formula	space group	case	theory	result
ordered Mg0.5Zn1.5LaAl2	C222, orthorhombic	Hg replacing Al (HgAl) (site 1 of 3), 1 in 12	r2SCAN	length of lattice vector a 6.154 angstrom; lattice parameter b 6.162 angstrom; lattice parameter c 11.08 angstrom; mean distance between the dopant and its 4 nearest neighbours 2.681 angstrom; ΔV/V (per-atom volumes) 1.040 %
In6Sn	R-3, rhombohedral	Cd replacing Sn (CdSn), 1 in 5	PBEsol	length of lattice vector a 13.97 angstrom; lattice parameter c 3.217 angstrom; mean distance between the dopant and its 8 nearest neighbours 3.111 angstrom; ΔV/V (per-atom volumes) -0.529 %
Ca3Ag3Ga	P-1, triclinic	Hg replacing Ga (HgGa), 1 in 4	PBEsol	length of lattice vector a 4.350 angstrom; lattice parameter b 5.924 angstrom; lattice parameter c 14.48 angstrom; mean distance between the dopant and its 4 nearest neighbours 2.817 angstrom; ΔV/V (per-atom volumes) 0.941 %
ordered Cd0.5Hg0.5Se0.5Te0.5	P-4m2, tetragonal	Zn replacing Cd (ZnCd), 1 in 8	r2SCAN	length of lattice vector a 4.491 angstrom; lattice parameter c 12.60 angstrom; mean distance between the dopant and its 4 nearest neighbours 2.580 angstrom; ΔV/V (per-atom volumes) -1.381 %
ScPd5Si	P4/mmm	Ni substituting for Si, 1 in 4	r2SCAN	length of lattice vector a 3.975 angstrom; lattice parameter c 6.878 angstrom; mean distance between the dopant and its 8 nearest neighbours 2.478 angstrom; ΔV/V (per-atom volumes) 0.439 %
ordered SnS0.2Se0.8	C2/m, monoclinic	-	r2SCAN	length of lattice vector a 14.01 angstrom; lattice parameter b 4.230 angstrom; lattice parameter c 10.36 angstrom; calculated density 5.852 g/cm³; mean NN distance 2.962 angstrom; angle β between the conventional lattice vectors a and c 119.5 deg
Hf2TiNi2	C2/m, monoclinic	-	r2SCAN	length of lattice vector a 6.646 angstrom; lattice parameter b 8.573 angstrom; lattice parameter c 3.323 angstrom
Fe3Co2Ni5	P3m1, trigonal	Cu replacing Ni (CuNi) (site 5 of 5), 20% Cu	PBEsol	length of lattice vector a 2.464 angstrom; lattice parameter c 20.28 angstrom; mean distance between the dopant and its 12 nearest neighbours 2.497 angstrom; ΔV/V (per-atom volumes) 0.835 %
La2Si2O7	C2/m, monoclinic	F replacing O (FO) (site 1 of 3), 1 in 21	r2SCAN	length of lattice vector a 7.334 angstrom; lattice parameter b 9.698 angstrom; lattice parameter c 4.543 angstrom; average distance from the dopant atom to the nearest neighboring atom 1.655 angstrom; ΔV/V (per-atom volumes) -2.546 %
TbC3O6H3	R3m, rhombohedral	N replacing O (NO) (3-fold site), 16.7% N	PBEsol	length of lattice vector a 10.49 angstrom; lattice parameter c 3.799 angstrom; average distance from the dopant atom to the nearest neighboring atom 1.273 angstrom; ΔV/V (per-atom volumes) -2.171 %
TiPt2Se3Te3	P3m1, trigonal	-	r2SCAN+D3(BJ)	length of lattice vector a 3.853 angstrom; lattice parameter c 16.53 angstrom
V5RhPt4	P4/mmm, tetragonal	-	r2SCAN	length of lattice vector a 2.688 angstrom; lattice parameter c 19.22 angstrom; calculated density 13.61 g/cm³; mean NN distance 2.673 angstrom; shortest interatomic distance d_min 2.640 angstrom
MnZnSnSe4	Imma	Al substituting for Zn, 1 in 4	r2SCAN	length of lattice vector a 7.705 angstrom; lattice parameter b 7.825 angstrom; lattice parameter c 11.09 angstrom; mean distance between the dopant and its 4 nearest neighbours 2.427 angstrom; ΔV/V (per-atom volumes) 0.552 %
Pd3Ni	I4/mmm, tetragonal	-	PBEsol	length of lattice vector a 3.790 angstrom; lattice parameter c 7.607 angstrom
Ta2W	-	(110) surface slab, about 9 Å thick ({611} on the underlying cubic axes)	PBEsol	length of lattice vector a 4.596 angstrom; lattice parameter b 7.024 angstrom; mean NN distance 2.646 angstrom; out-of-plane distance between the outermost atoms 8.431 angstrom
η-carbide-type Ti4Cu2O	-	Ni replacing Cu (NiCu), 1 in 8	r2SCAN	length of lattice vector a 11.38 angstrom; mean distance between the dopant and its 12 nearest neighbours 2.690 angstrom; ΔV/V (per-atom volumes) -0.302 %
Zr3ZnN	Cmcm, orthorhombic	-	r2SCAN	length of lattice vector a 3.353 angstrom; lattice parameter b 11.48 angstrom; lattice parameter c 8.887 angstrom
Ag2SeO3	P21/c	P substituting for O (site 3 of 3), 4.17% P	PBEsol	length of lattice vector a 4.784 angstrom; lattice parameter b 10.04 angstrom; lattice parameter c 7.341 angstrom; average distance from the dopant atom to the nearest neighboring atom 2.310 angstrom; ΔV/V (per-atom volumes) 4.214 %
SnS2	-	sheet	r2SCAN	length of lattice vector a 3.670 angstrom; mean NN distance 2.574 angstrom; out-of-plane distance between the outermost atoms 2.925 angstrom; mean interatomic distance between sulfur and its 3 nearest neighbouring atoms 2.574 angstrom
MnPt14Pd	P4/mmm, tetragonal	-	r2SCAN	length of lattice vector a 5.540 angstrom; lattice parameter c 7.919 angstrom
WAlO4	C2/m, monoclinic	B replacing Al (BAl), 1 in 8	r2SCAN	length of lattice vector a 9.171 angstrom; lattice parameter b 5.673 angstrom; lattice parameter c 4.621 angstrom; mean distance between the dopant and its 6 nearest neighbours 2.043 angstrom; ΔV/V (per-atom volumes) 1.128 %
K4Zr5O12	P-3m1	Ba substituting for K (site 2 of 2), 1 in 8	r2SCAN	length of lattice vector a 5.835 angstrom; lattice parameter c 10.46 angstrom; mean distance between the dopant and its 9 nearest neighbours 2.939 angstrom; ΔV/V (per-atom volumes) 0.145 %
L12 Pt3Al	-	Pd replacing Al (PdAl), 12.5% Pd	r2SCAN	length of lattice vector a 3.896 angstrom; mean distance between the dopant and its 12 nearest neighbours 2.789 angstrom; ΔV/V (per-atom volumes) 0.499 %
MgMnAu2	P4/mmm, tetragonal	Zn replacing Mg (ZnMg), 1 in 8	PBEsol	length of lattice vector a 3.194 angstrom; lattice parameter c 6.412 angstrom; mean distance between the dopant and its 8 nearest neighbours 2.781 angstrom; ΔV/V (per-atom volumes) -0.858 %